Sr₂NbO₃N (Cmcm, #63) by HSE06 + spin-orbit coupling → σaa/τ at zero doping and T = 900 K 2.8e-07 ×10¹⁸ per Ω m s, undoped electrical conductivity over relaxation time along the b axis at 900 K 0.0010 ×10¹⁸ per Ω m s, ratio of c-axis electrical conductivity to relaxation time at 900 K without doping 0.0021 ×10¹⁸ per Ω m s
CaLaAgTe₃ (P2₁/m, #11) by r2SCAN and r2SCAN+rVV10 → ε∞ 8.35, ε0 − ε∞ 6.86, optical refractive index 2.89, birefringence magnitude 0.251, electronic zero-frequency reflectivity R(0) 0.236, αel 31.7 Å³ per formula unit
LaB2C2 (P4/mbm), electrons by r2SCAN + spin-orbit coupling (remark: The undoped crystal's own electrons and holes change the coefficient by 10 μV/K or more up to 10²¹ per cm³ at 300 K, up to 10²¹ at 600 K and up to 10²¹ at 900 K, and the second set's often at heavier doping and lower temperature too. Those values hang on the overlap, and on giving electrons and holes the same relaxation time. r2SCAN can close a real gap) → S at carrier concentration 1e+18 cm⁻³ and T = 300 K -4 μV K⁻¹, S at carrier concentration 1e+19 cm⁻³ and T = 300 K -4 μV K⁻¹, S at carrier concentration 1e+20 cm⁻³ and T = 300 K -4 μV K⁻¹, S at carrier concentration 1e+21 cm⁻³ and T = 300 K -4 μV K⁻¹
HfZr₃O₈ (P1, #1), for T = 300 K by DFT (r2SCAN) → phonon thermal conductivity 8.1 W/(m K), phonon thermal conductivity of the isotopically pure crystal 8.2 W/(m K), lattice contribution to the thermal conductivity with 100 nm grains 5.3 W/(m K), lattice heat diffusivity 2.9 mm²/s, CV/V 2.77 MJ/(m³ K), heat-capacity-weighted anharmonic linewidth (% of frequency) 1.8
Rb₃Ag₃P₂ (R-3m, #166) by r2SCAN+rVV10 → average on-site force constant of Rb 30 N/m, average on-site force constant of Ag 84 N/m, average on-site force constant of P 112 N/m
AgCuAl2Te4 (I-42m), holes by HSE06 + spin-orbit coupling → S at carrier concentration 1e+18 cm⁻³ and T = 900 K 622 μV K⁻¹, S at carrier concentration 1e+19 cm⁻³ and T = 900 K 426 μV K⁻¹, S at carrier concentration 1e+20 cm⁻³ and T = 900 K 246 μV K⁻¹, S at carrier concentration 1e+21 cm⁻³ and T = 900 K 113 μV K⁻¹
PbO2 (C2/m), at 300 K by DFT (r2SCAN) → median phonon group velocity (heat-carrying modes, minimum-κ direction) 1.2 km s⁻¹, median τ of heat-carrying phonons along the direction of lowest κ 20 ps
Ca₂NiTe₄O₁₀Cl₂ (P-1, #2) by r2SCAN+U → Ca-projected mean phonon frequency 206 cm^-1, Ni-projected mean phonon frequency 209 cm^-1, Te-projected mean phonon frequency 179 cm^-1, Cl-projected mean phonon frequency 131 cm^-1, O-projected mean phonon frequency 428 cm^-1
alpha-LiSiON by DFT (r2SCAN) → static dielectric constant κ 7
rhombohedral bismuth telluride (R-3m, #166) by r2SCAN+rVV10 → average on-site force constant of Bi 73 N/m, average on-site force constant of Te 68 N/m
K₂NaAlP₂ (Ibam, #72), n-type carriers by r2SCAN + spin-orbit coupling → S at carrier concentration 1e+18 cm⁻³ and T = 600 K -590 μV K⁻¹, S at carrier concentration 1e+19 cm⁻³ and T = 600 K -393 μV K⁻¹, S at carrier concentration 1e+20 cm⁻³ and T = 600 K -205 μV K⁻¹, S at carrier concentration 1e+21 cm⁻³ and T = 600 K -77 μV K⁻¹
Y₆WO₁₂ (R-3, #148), W 4f XPS peak, reference: tungsten, in space group 229 by DFT (r2SCAN) → binding energy with respect to the top of the valence band 33.48 eV, core-electron binding energy shift (ΔCEBE) 2.08 eV, core-level binding energy shift due to initial-state effects 0.61 eV, core-hole screening contribution to the binding energy shift 1.47 eV